With a mean-field microkinetic model on rev-vdW-DF2 (worse than guessing on published processes), we obtain for plasma-free ALD of Pt onto Pt(111) from (η5-C5H5)Pt(CH3)3 and H2, dosed in that order (doses: 10 Pa for 2 s then 100 Pa for 10 s, with 5 s purges) (remark: this model missed its lab check; the precursor already loosens a ligand as it lands; the model has no sink for the precursor's carbon, so any that stays limits growth; self-limited growth) a net Pt growth per cycle (100 °C) of 0.28 atoms/nm² and a net Pt growth per cycle (400 °C) of 2.0 atoms/nm².